Calculated properties

r2SCAN + transition-state theory with a kT/h prefactor gives the oxygen vacancy near the interface of a HfO2/SiO2 bilayer on (001)-oriented Si0.75Ge0.25 strained to the lattice parameter of Si (0.3 Å into the Si0.75Ge0.25 from interface 1, the upper (001) face of Si0.75Ge0.25 against SiO2, total charge 0, reaction: Si-Si + H2 → Si-H + H-Si) (remark: one path at one site in one model; not checked against measurements) a lg(k_f/s⁻¹), ZPE-corrected, at 125 °C of -16.6, a lg(k_f/s⁻¹), ZPE-corrected, at 400 °C of -4.3, a base-10 logarithm of the reverse rate constant (s⁻¹) including zero-point energy at 125 °C of -5.6 and a base-10 logarithm of the reverse rate constant (s⁻¹) including zero-point energy at 400 °C of 2.2.
PBEsol gives rock-salt AlN co-doped with 8.33 at.% Li and 8.33 at.% Ta (cation basis) (0 GPa, Al40Li4Ta4N48 quasirandom supercell, single configuration) (remark: not checked against measurements) a cell parameter a of 4.097 Å.
PBE0-D3(BJ)/SMD//B3LYP-D4 predicts that the Si–Si bond-breaking reaction of NH4⁺/F⁻ with SiH(OH)2-SiH3, a cluster model for silicon, in water (associative route in 1 M pre-associated etchant with 3 extra explicit solvent waters) (remark: this method missed its lab check) has a free energy of the pre-reaction complex with respect to the isolated reactants at 25 °C of 2.8 kJ/mol, a free energy of the Si–F bond-forming transition state TS1 relative to the isolated reactants at 25 °C of 39.4 kJ/mol, a Gibbs free energy of the first intermediate (adduct) relative to the separated reactants at 25 °C of 26.6 kJ/mol, a ΔG‡ of TS2 (Si–Si scission, 25 °C) measured from the separated reactants of 50.6 kJ/mol, a Gibbs free energy change at 25 °C from the separated reactants to the second intermediate, with the bond broken and a new group bonded to the central atom of 26.3 kJ/mol and a free energy of the product complex with respect to the isolated reactants at 25 °C of -75.7 kJ/mol.
PBEsol on HSE06 geometries gives a Ni_Ti center in anatase TiO2 (space group No. 141) (charge -2, spin 1, about D2d symmetry, nucleus: Ti with 6 O at 1.83 to 2.00 Å, 3.74 Å from the atom with the most spin, mean of 4 alike) (remark: hardly checked against measurements for such a metal) a ⁴⁷Ti isotropic hyperfine coupling constant of -0.45 MHz and an axial component of the ⁴⁷Ti hyperfine tensor, (A∥ − a_iso)/2 of -0.30 MHz.
r2SCAN predicts that AlAs (F-43m) at 6.25% Si occupancy of the Al site (1.4×10²¹ Si atoms per cm³) (periodically repeated neutral dopants, lattice constants fixed at the undoped r2SCAN values, no SOC) (remark: not checked against measurements) has a free electrons per dopant of 1.
HSE06 ΔSCF on r2SCAN+rVV10 geometries gives a C atom (in C8H12Pt; bonded to H, 2 C and Pt) of reacted Pt(MeCp)Me3 (split into C9H15Pt (on N and Si) and H (on N)) on pristine β-Si3N4(0001) (adsorption density 0.67 nm⁻²) (remark: its lab check passed, but had no case like this; the surface is metastable, as it has a lower form; other products may be lower; less sure, as electrons probably drifted into a level that the hole pulls down) a C 1s core-level binding energy (CLBE, from the surface's pre-adsorption vacuum level, aligned to one measured peak) of 291.45 eV.
LAK on r2SCAN geometries predicts that a Ga atom (bonded to 4 O; 2.29 Å from the defect) at an O vacancy (charge +2; the missing O was bonded to 3 Ga; nearest metals Ga at 2.1 Å, Ga at 2.3 Å, Ga at 2.7 Å, Ga at 2.7 Å and Ga at 3.8 Å) in a-InGaO (In:Ga = 1:5) (remark: such values missed their lab check; a learned potential made the glass; the sign means little, as η is near 1) has a ⁷¹Ga NMR quadrupolar coupling parameter C_Q of 26.5 MHz.
ωB97X-D3(BJ) gives the reactant complex of the gas-phase abstraction Ru(MeCp)2 + H → Ru(cyclo[C(CH2)CHCHCHCH])(MeCp) + H2 (calculated as a doublet) a S − ΣS(free reactants) at 298 K, 1 bar of -54.3 J/(mol K), a Σq_Hirshfeld (atoms of reactant 1) of -0.02 e and a net spin population on the first reactant fragment of 0.04.
r2SCAN predicts that a N_O center in ordered Hf0.5Zr0.5O2 (space group No. 7) (on the O sublattice with 2 Hf and 1 Zr neighbours, average bond length 2.11 Å, total magnetization 1 μB for q = +2 and 0 μB for q = +1, in a metastable structure at q = +1) (remark: such values missed their lab check) has an emission bandwidth at 0 K for electron capture by a center of charge +2 of 0.53 eV.
r2SCAN-D4//ωB97X-D3(BJ) predicts that the gas-phase dissociative ionization e⁻ + Sc(tBu)Cl2 → ScCl2⁺ + tBu + 2 e⁻ (remark: not checked against measurements) has a thermodynamic threshold energy at 0 K of 9.47 eV.
DD-PBE0 on r2SCAN geometries gives an Bi atom dissolved interstitially in amorphous La2O3 (E_F = E_g/2 above the VBM) (remark: not checked against measurements; a learned potential made the glass; this method may prefer other sites) a charge state with the lowest formation energy of 1 e.
ωB97M(2) with measured sublimation enthalpies gives the reaction 1/2 [Al(CH3)2Cl]2(g) + 1/4 [CuCl]4(g) → Cu(s) + Al(CH3)Cl2(g) + CH3(g) (remark: the same calculation in ωB97M-V missed its lab check) a Δ_rH(298 K) of 1.60 eV.
DD-PBE0 on HSE06 geometries gives a Rh_Hf center in monoclinic HfO2 (charge 0, spin 1/2, about C1 symmetry, nucleus: Hf with 7 O at 2.04 to 2.22 Å, 3.17 Å from the atom with the most spin) (remark: hardly checked against measurements for such a metal; the isotropic part lacks core polarization) a ¹⁷⁷Hf Fermi contact hyperfine interaction of 14.5 MHz and a ¹⁷⁷Hf dipolar HFC A_dip (A∥ = A_iso + 2A_dip) of 1.05 MHz.
r2SCAN+rVV10//rev-vdW-DF2 gives the reaction Si2H6* → 2 SiH3* on Ru(10-15) precovered with 5.9 Si per nm² (1.35 nm² cell) (remark: the same calculation in rev-vdW-DF2 missed its lab check on clean surfaces' barriers) a reverse activation barrier from the separately adsorbed products of 2.09 eV and an E_TS − E(gas-phase reactant) of -3.59 eV.
r2SCAN predicts that a K_Ni center in Ni2Al3 (space group No. 164) (chemical-potential range limited by precipitation of the pure elements or by vacancies forming spontaneously, without other compounds as competing phases) (remark: not checked against measurements) has a defect formation energy of dissolved K, Ni-rich chemical potentials, bulk K reference of 6.70 eV and a defect formation energy of dissolved K, Al-rich chemical potentials, bulk K reference of 5.10 eV.
HSE06 gives a Ca_Ga center in β-Ga2O3 (space group No. 12) (charge +1, spin 1, on the Ga site with 6 O at a mean 2.00 Å, about C1 symmetry, nucleus: O with 3 Ga at 1.91 to 2.06 Å, 4.92 Å from the atom with the most spin) a PAW-sphere p spin population of the atom of 0.332 electrons.